First-principles data

One impact of a neutral 14.3 eV Xe atom on bare Pt(111) surface (45° off-normal incidence, aimed along a line 0.89 Å from one top-layer Pt atom and 1.11 Å from another, substrate temperature 0 K, depths relative to the highest substrate atom, negative above it) was studied in r2SCAN molecular dynamics (remark: one trajectory, not a mean), where its ΔPE at 1.3 fs equals -0.06 eV, its ΔPE at 16.5 fs equals -0.10 eV, its ΔPE at 30.6 fs equals -0.12 eV, its ΔPE at 44.8 fs equals 0.00 eV, its ΔPE at 59 fs equals 0.45 eV and its ΔPE at 73.7 fs equals 2.61 eV. One impact of a neutral 5 eV Cl atom on fluorinated m-HfO2(-111) (18.3 F/nm²) (normal incidence, impact parameters 1.14 Å to F (1.0 Å above the surface) and 1.30 Å to Hf (0.5 Å below), slab at 0 K, depth measured from the topmost host atom, positive inward) was studied in r2SCAN molecular dynamics (remark: the total energy wasn't well conserved; one trajectory, not a mean), where its ΔPE at 1.3 fs equals -0.05 eV, its ΔPE at 13.3 fs equals -0.06 eV, its ΔPE at 25.4 fs equals 0.31 eV, its ΔPE at 36.8 fs equals 1.43 eV, its ΔPE at 39 fs equals 1.49 eV and its ΔPE at 60.8 fs equals 2.23 eV. Within r2SCAN molecular dynamics, the recoil ejection of SiF3 from the surface of initially bare Si(100), with buckled dimers (p(2×2)), then modified (added F: 13.5 per nm²) (kick along the outward normal to the group SiF3 as a whole, which has 1 Si-Si bond to the surface and whose Si lies 1.24 Å below the highest atom, 1.18 nm² cell at 0 K, one trajectory after a recoil of 4.865 eV) is found to have a ΔPE at 264.44 fs of 3.47 eV. One impact of a neutral 25 eV F atom on bare W(110) surface (normal impact, in-plane distance from the aim point 0.87 Å for outermost-layer W and 0.84 Å for W at depth 2.1 Å, sample at 0 K, depths referenced to the topmost host atom, negative outward) was studied in r2SCAN molecular dynamics (remark: one trajectory, not a mean), where its ΔPE at 97.2 fs equals 4.97 eV and its ΔPE at 139.2 fs equals 4.29 eV.